{"compound": "LaY2Co", "space_group": "Cmcm", "method": "DFT-r2SCAN", "minimum La–Co interatomic distance [Å]": 2.62, "minimum Y–Co interatomic distance [Å]": 2.84}